Calculated properties

Ge<sub>3</sub>Ir<sub>2</sub>La<sub>3</sub> (#63) | r²SCAN | orbital-resolved DOS at E<sub>F</sub> for La 5d (eV⁻¹ per La atom): 0.59 | orbital-resolved DOS at E<sub>F</sub> for La 4f (eV⁻¹ per La atom): 0.086 | orbital-resolved DOS at E<sub>F</sub> for Ir 5d (eV⁻¹ per Ir atom): 0.54 | orbital-resolved DOS at E<sub>F</sub> for Ge 4s (eV⁻¹ per Ge atom): 0.026 | orbital-resolved DOS at E<sub>F</sub> for Ge 4p (eV⁻¹ per Ge atom): 0.49
Rb3Na2IrO6 (C2/m) | r²SCAN | orbital-resolved DOS at E<sub>F</sub> for Ir 5d (eV⁻¹ per Ir atom): 2.08 | orbital-resolved DOS at E<sub>F</sub> for O 2p (eV⁻¹ per O atom): 0.65
Fe<sub>2</sub>WZn (#225) | r²SCAN | orbital-resolved DOS at E<sub>F</sub> for W 5d (eV⁻¹ per W atom): 0.18 | orbital-resolved DOS at E<sub>F</sub> for Fe 3d (eV⁻¹ per Fe atom): 0.38 | orbital-resolved DOS at E<sub>F</sub> for Zn 3d (eV⁻¹ per Zn atom): 0.010
Ag2GaTe3 (Cc) | r2SCAN+rVV10 | orbital-resolved DOS at E<sub>F</sub> for Ag 4d (eV⁻¹ per Ag atom): 0.24 | orbital-resolved DOS at E<sub>F</sub> for Ga 4s (eV⁻¹ per Ga atom): 0.012 | orbital-resolved DOS at E<sub>F</sub> for Ga 4p (eV⁻¹ per Ga atom): 0.047 | orbital-resolved DOS at E<sub>F</sub> for Te 5s (eV⁻¹ per Te atom): 0.007 | orbital-resolved DOS at E<sub>F</sub> for Te 5p (eV⁻¹ per Te atom): 0.77
Pd<sub>4</sub>Si<sub>2</sub>Sr<sub>3</sub> (#12) | r²SCAN | orbital-resolved DOS at E<sub>F</sub> for Sr 4d (eV⁻¹ per Sr atom): 0.40 | orbital-resolved DOS at E<sub>F</sub> for Pd 4d (eV⁻¹ per Pd atom): 0.25 | orbital-resolved DOS at E<sub>F</sub> for Si 3p (eV⁻¹ per Si atom): 0.67
Pd<sub>4</sub>SbSn<sub>3</sub>Sr<sub>2</sub> (#115) | r²SCAN | orbital-resolved DOS at E<sub>F</sub> for Sr 4d (eV⁻¹ per Sr atom): 0.41 | orbital-resolved DOS at E<sub>F</sub> for Pd 4d (eV⁻¹ per Pd atom): 0.25 | orbital-resolved DOS at E<sub>F</sub> for Sn 5s (eV⁻¹ per Sn atom): 0.063 | orbital-resolved DOS at E<sub>F</sub> for Sn 5p (eV⁻¹ per Sn atom): 0.58 | orbital-resolved DOS at E<sub>F</sub> for Sb 5s (eV⁻¹ per Sb atom): 0.047 | orbital-resolved DOS at E<sub>F</sub> for Sb 5p (eV⁻¹ per Sb atom): 0.36
HfPdAgIn (F-43m) | r²SCAN | orbital-resolved DOS at E<sub>F</sub> for Hf 5d (eV⁻¹ per Hf atom): 0.82 | orbital-resolved DOS at E<sub>F</sub> for Pd 4d (eV⁻¹ per Pd atom): 0.17 | orbital-resolved DOS at E<sub>F</sub> for Ag 4d (eV⁻¹ per Ag atom): 0.074 | orbital-resolved DOS at E<sub>F</sub> for In 5s (eV⁻¹ per In atom): 0.016 | orbital-resolved DOS at E<sub>F</sub> for In 5p (eV⁻¹ per In atom): 0.24
MgHf3P4 (P2/c) | r²SCAN | orbital-resolved DOS at E<sub>F</sub> for Hf 5d (eV⁻¹ per Hf atom): 0.64 | orbital-resolved DOS at E<sub>F</sub> for P 3p (eV⁻¹ per P atom): 0.11
BaIrPdIn2 (P4/nmm) | r²SCAN | orbital-resolved DOS at E<sub>F</sub> for Ba 5d (eV⁻¹ per Ba atom): 0.44 | orbital-resolved DOS at E<sub>F</sub> for Ir 5d (eV⁻¹ per Ir atom): 0.61 | orbital-resolved DOS at E<sub>F</sub> for Pd 4d (eV⁻¹ per Pd atom): 0.21 | orbital-resolved DOS at E<sub>F</sub> for In 5s (eV⁻¹ per In atom): 0.085 | orbital-resolved DOS at E<sub>F</sub> for In 5p (eV⁻¹ per In atom): 0.59
palladium silicide (#62) | r²SCAN | orbital-resolved DOS at E<sub>F</sub> for Pd 4d (eV⁻¹ per Pd atom): 0.11 | orbital-resolved DOS at E<sub>F</sub> for Si 3p (eV⁻¹ per Si atom): 0.25
Cu<sub>3</sub>S<sub>2</sub>Te<sub>2</sub> (#12) | r²SCAN | orbital-resolved DOS at E<sub>F</sub> for Cu 3d (eV⁻¹ per Cu atom): 0.42 | orbital-resolved DOS at E<sub>F</sub> for Te 5s (eV⁻¹ per Te atom): 0.015 | orbital-resolved DOS at E<sub>F</sub> for Te 5p (eV⁻¹ per Te atom): 0.34 | orbital-resolved DOS at E<sub>F</sub> for S 3p (eV⁻¹ per S atom): 0.70
Ag<sub>2</sub>PdY<sub>8</sub> (#12) | r²SCAN | orbital-resolved DOS at E<sub>F</sub> for Y 4d (eV⁻¹ per Y atom): 0.90 | orbital-resolved DOS at E<sub>F</sub> for Pd 4d (eV⁻¹ per Pd atom): 0.34 | orbital-resolved DOS at E<sub>F</sub> for Ag 4d (eV⁻¹ per Ag atom): 0.051
TaW3 (Cmmm) | r²SCAN | orbital-resolved DOS at E<sub>F</sub> for Ta 5d (eV⁻¹ per Ta atom): 0.33 | orbital-resolved DOS at E<sub>F</sub> for W 5d (eV⁻¹ per W atom): 0.27
Ca<sub>2</sub>Pt<sub>3</sub>Sr<sub>2</sub> (#166) | r²SCAN | orbital-resolved DOS at E<sub>F</sub> for Sr 4d (eV⁻¹ per Sr atom): 0.32 | orbital-resolved DOS at E<sub>F</sub> for Ca 3d (eV⁻¹ per Ca atom): 0.18 | orbital-resolved DOS at E<sub>F</sub> for Pt 5d (eV⁻¹ per Pt atom): 0.083
CrCu5Ga2 (P4/mmm) | r²SCAN | orbital-resolved DOS at E<sub>F</sub> for Cr 3d (eV⁻¹ per Cr atom): 0.56 | orbital-resolved DOS at E<sub>F</sub> for Cu 3d (eV⁻¹ per Cu atom): 0.087 | orbital-resolved DOS at E<sub>F</sub> for Ga 4s (eV⁻¹ per Ga atom): 0.050 | orbital-resolved DOS at E<sub>F</sub> for Ga 4p (eV⁻¹ per Ga atom): 0.36
Ti4SnTe8 (F-43m) | r2SCAN+rVV10 | orbital-resolved DOS at E<sub>F</sub> for Ti 3d (eV⁻¹ per Ti atom): 1.16 | orbital-resolved DOS at E<sub>F</sub> for Sn 5s (eV⁻¹ per Sn atom): 0.12 | orbital-resolved DOS at E<sub>F</sub> for Sn 5p (eV⁻¹ per Sn atom): 0.11 | orbital-resolved DOS at E<sub>F</sub> for Te 5s (eV⁻¹ per Te atom): 0.009 | orbital-resolved DOS at E<sub>F</sub> for Te 5p (eV⁻¹ per Te atom): 0.082
Ca<sub>6</sub>NOSn<sub>2</sub> (#225) | r²SCAN | orbital-resolved DOS at E<sub>F</sub> for Ca 3d (eV⁻¹ per Ca atom): 0.29 | orbital-resolved DOS at E<sub>F</sub> for Sn 5s (eV⁻¹ per Sn atom): 0.006 | orbital-resolved DOS at E<sub>F</sub> for Sn 5p (eV⁻¹ per Sn atom): 1.37 | orbital-resolved DOS at E<sub>F</sub> for O 2p (eV⁻¹ per O atom): 0.032 | orbital-resolved DOS at E<sub>F</sub> for N 2p (eV⁻¹ per N atom): 0.090
CuNiS<sub>4</sub> (#15) | r2SCAN+rVV10 | orbital-resolved DOS at E<sub>F</sub> for Cu 3d (eV⁻¹ per Cu atom): 0.31 | orbital-resolved DOS at E<sub>F</sub> for Ni 3d (eV⁻¹ per Ni atom): 0.52 | orbital-resolved DOS at E<sub>F</sub> for S 3p (eV⁻¹ per S atom): 0.32
Ag<sub>3</sub>CaZn<sub>2</sub> (#63) | r²SCAN | orbital-resolved DOS at E<sub>F</sub> for Ca 3d (eV⁻¹ per Ca atom): 0.50 | orbital-resolved DOS at E<sub>F</sub> for Ag 4d (eV⁻¹ per Ag atom): 0.033 | orbital-resolved DOS at E<sub>F</sub> for Zn 3d (eV⁻¹ per Zn atom): 0.007
Al<sub>2</sub>CrRh (#225) | r²SCAN | orbital-resolved DOS at E<sub>F</sub> for Cr 3d (eV⁻¹ per Cr atom): 0.52 | orbital-resolved DOS at E<sub>F</sub> for Rh 4d (eV⁻¹ per Rh atom): 0.39 | orbital-resolved DOS at E<sub>F</sub> for Al 3p (eV⁻¹ per Al atom): 0.13
Gd2Fe17N3 (R-3m) | r²SCAN | orbital-resolved DOS at E<sub>F</sub> for Gd 5d (eV⁻¹ per Gd atom): 0.25 | orbital-resolved DOS at E<sub>F</sub> for Gd 4f (eV⁻¹ per Gd atom): 0.036 | orbital-resolved DOS at E<sub>F</sub> for Fe 3d (eV⁻¹ per Fe atom): 0.33 | orbital-resolved DOS at E<sub>F</sub> for N 2p (eV⁻¹ per N atom): 0.26
BaMg<sub>3</sub>Zn<sub>2</sub> (#191) | r²SCAN | orbital-resolved DOS at E<sub>F</sub> for Ba 5d (eV⁻¹ per Ba atom): 0.97 | orbital-resolved DOS at E<sub>F</sub> for Zn 3d (eV⁻¹ per Zn atom): 0.005
CuHoPb (#186) | r²SCAN | orbital-resolved DOS at E<sub>F</sub> for Ho 5d (eV⁻¹ per Ho atom): 0.22 | orbital-resolved DOS at E<sub>F</sub> for Cu 3d (eV⁻¹ per Cu atom): 0.033 | orbital-resolved DOS at E<sub>F</sub> for Pb 6s (eV⁻¹ per Pb atom): 0.003 | orbital-resolved DOS at E<sub>F</sub> for Pb 6p (eV⁻¹ per Pb atom): 0.072
Ag6Au5Zn (Immm) | r²SCAN | orbital-resolved DOS at E<sub>F</sub> for Ag 4d (eV⁻¹ per Ag atom): 0.043 | orbital-resolved DOS at E<sub>F</sub> for Au 5d (eV⁻¹ per Au atom): 0.073 | orbital-resolved DOS at E<sub>F</sub> for Zn 3d (eV⁻¹ per Zn atom): 0.005